Calculated properties

Calculations on Sn on Ga's site next to interstitial H in wurtzite GaN (P63mc) (net spin 0 μB at charge +2 and 1 μB at charge +1, in a metastable form at charge +2) with r2SCAN + one-dimensional multiphonon theory with HSE06 coupling (remark: one charge is never the lowest (negative U); the pair isn't bound at some charges; one vibration describes it poorly; such values missed their lab check badly, and real capture can be far faster) yield a direct nonradiative multiphonon hole capture cross section at room temperature, initial charge state +1 of 7.7e-20 cm².
Calculations on a W atom (in F5W; bonded to 5 F, and to O of the surface) of the adsorbed product of the step O-H* + WF6 → O-WF5* + HF on GaAs(110) surface with every topmost Ga capped by one OH and every topmost As by one H (adsorbed at a surface density of 0.74 × 10¹⁴ per cm²) with HSE06 ΔSCF on r2SCAN+rVV10 geometries (remark: its lab check passed, but had no case like this; the surface is metastable, as it has a lower form; its calibration, in a metal, may not carry over; the product may have lower forms; less sure, as electrons probably drifted into a level that the hole pulls down; functionals disagree widely; less sure for a transition metal in a compound) yield a binding energy Eb of the tungsten 4f7/2 level with respect to the vacuum level of the surface without adsorbates (calibrated to one measured line) of 41.74 eV.
With DFT-r2SCAN, we obtain for wz-GaN:Ca,Zr with 16.7% Ca and 16.7% Zr as percentages of all cation sites ((0001) film, biaxial strain ε = +2%, one quasi-random cation arrangement in a Ga32Ca8Zr8N48 cell) (remark: not checked against measurements) a kt² of 11.4 %.
With DFT-r2SCAN, we obtain for an O atom (bonded to 1 In and 2 Ga; 2.55 Å from the defect) at interstitial H (charge -1; as a hydroxyl; nearest metals Ga at 2.1 Å, Ga at 2.3 Å, In at 2.4 Å, Zn at 2.7 Å and Zn at 3.2 Å) in amorphous indium gallium zinc oxide with an atomic ratio of In:Ga:Zn = 2:3:1 (remark: such values missed their lab check; a learned potential made the glass; the structure isn't a minimum in HSE06; metals trap two of the electrons, and in HSE06 such forms are almost never as stable as charge +1) a C_Q(¹⁷O) of 6.11 MHz and an asymmetry parameter η of the electric field gradient tensor of 0.07.
Calculations on an O vacancy holding one H in amorphous In-Ga-Mg oxide (In:Ga:Mg = 1:1:1) with DD-PBE0 (remark: a learned potential made the glass; not checked against measurements; some of its traps are shallow in r2SCAN, and may ionise in a larger cell) yield a spread (1σ) of the +1/-1 defect transition level over sites of 0.31 eV and a spread (1σ) of the +1/-1 defect transition level over sites, once any downhill hop has occurred in each charge state of 0.29 eV.
With DFT-r2SCAN, we obtain for an O atom (bonded to 1 Ga and 2 Zn; 2.97 Å from the defect) at interstitial H (charge +1; as a hydroxyl; nearest metals Zn at 2.4 Å, Zn at 2.5 Å, Zn at 2.5 Å, Ga at 3.0 Å and Zn at 3.0 Å) in amorphous Ga-Zn oxide (Ga:Zn = 1:1) (remark: such values missed their lab check; a learned potential made the glass) a C_Q(¹⁷O) of 4.70 MHz and an asymmetry parameter η of the electric field gradient tensor of 0.43.
Calculations on a shorted capacitor of polar (Pca21) Hf0.5Zr0.5O2 (001) between Mo(110) electrodes (8 cation planes thick, ordered alloy, bcc Mo strained to fit the film, abrupt single-domain model, polarization counted from cubic fluorite, with 1/2 O removed for each outermost cation at its top interface, at the bottom electrode) with r2SCAN+rVV10 (remark: this method missed its lab check; includes any change in the interface's bonding) yield a change in electron Schottky barrier height on polarization reversal (P away from minus toward the electrode) of 0.00 eV and a screening length λ_eff of 0.000 Å.
Calculations on gaseous GeH2(SiH3) (name: dihydrido(silyl)germanium) with binary-encounter-Bethe (BEB) theory on G0W0 levels//ωB97X-D3(BJ) (remark: not checked against measurements) yield an electron-impact total ionization cross section (TICS) at 10 eV of 0.304 Å², an electron-impact total ionization cross section (TICS) at 12 eV of 0.805 Å², an electron-impact total ionization cross section (TICS) at 15 eV of 2.40 Å², an electron-impact total ionization cross section (TICS) at 20 eV of 4.95 Å², an electron-impact total ionization cross section (TICS) at 30 eV of 8.06 Å² and an electron-impact total ionization cross section (TICS) at 50 eV of 9.65 Å².
With r2SCAN+rVV10//rev-vdW-DF2, we obtain for the reaction Co(CH3CH(CH2)NC(CH3)NCH(CH3)CH3)* → Co* + CH3CH(CH2)NC(CH3)NCH(CH3)CH3* on Co/Si-terminated CoSi(100) precovered with 15.4 Si per nm² (lateral cell area: 1.56 nm²) (remark: this method puts whole depositions too far uphill; the surface itself rearranges; the layer rearranges into a higher form than its reference, and a lower one may exist; the layer rearranges into a lower form than its reference; an adsorbed state may be short-lived; the layer is metastable; the slab's lower magnetic state isn't used) an energy change of the surface reaction, each species adsorbed on its own of -0.39 eV.
Calculations on the etch step (*Si)2SiI2 + I2(g) → (*Si)SiI3 + *SiI (I2 breaking the Si-Si back bond; once the site has reacted with 1 HI) on Si(111) surface with each topmost Si atom bonded to one H atom (1.15 nm² slab model) with r2SCAN+rVV10 (remark: not checked against measurements; a ligand bridges two atoms, which the equation doesn't show; other bonds change too) yield an energy of the product state with respect to the non-interacting reactants of 1.23 eV.
Calculations on Sb migration by the vacancy mechanism in WC (P-6m2) (on W's site, paired with a vacancy of W) with PBEsol on r2SCAN geometries (remark: the same calculation in r2SCAN missed its lab check) yield a Q at fixed vacancy concentration of 3.48 eV.
With r2SCAN on HSE06 geometries, we obtain for the Zr_Al–F_O pair in alpha-Al2O3 (charge +1, spin 1/2, about C1 symmetry, nucleus: O with 3 Al at 1.84 to 1.95 Å and 1 Zr at 2.08 Å, 2.08 Å from the atom with the most spin) an eQV_zz/h at the ¹⁷O nucleus of -2.39 MHz and a net spin within the atom's Voronoi cell of 0.048 electrons.
Calculations on Sr_Sn in rutile SnO2 (P4_2/mnm) with DD-RSH-CAM yield a Sr dopant offset from the lattice site at q = +1 of 0.55 Å, a nearest-neighbour distance dNN of Sr (neighbour: O), charge 0 of 2.28 Å and a Sr dopant offset from the lattice site at q = 0 of 0.02 Å.
Calculations on an H on metal at an O vacancy holding one H (charge +1) in amorphous Ga-Zn oxide (Ga:Zn = 2:1) with HSE06 on r2SCAN geometries (remark: such values missed their lab check, which had only other elements; a learned potential made the glass; some sites include a lasting rearrangement of the glass) yield a magnitude of the ²H quadrupole coupling constant C_Q (e²qQ/h), mean of 11 sites bonded to 1 Ga and 1 Zn of 0.075 MHz.
Calculations on Cr migration by the vacancy mechanism in RuAl (Pm-3m) (on Ru's site, paired with a vacancy of Ru) with PBEsol on r2SCAN geometries (remark: the same calculation in r2SCAN missed its lab check; an upper bound) yield a Q at fixed vacancy concentration of 2.24 eV.
With rev-vdW-DF2, we obtain for the band of the skeletal bend at C bonded to As and three C (mixed with the C-As stretch of AsH bonded to Al and C; bend of AsH bonded to Al and C; the higher in wavenumber of 2 such; one mode per cell) at the reacting site after the step AsH2C(CH3)3(g) → AsHC(CH3)3* + H* (at two bonded surface atoms (bare Al and bare As)) on clean AlAs(110) surface (A_cell = 1.4 nm²) (remark: not checked against measurements; the product may have lower forms) an out-of-plane IR intensity per cell of 0.2 km/mol.